DFT results

Q: What does r²SCAN+rVV10 give for Mo3IrRuAl3 (P3m1)?
A: The calculated band gap is 0.00 eV.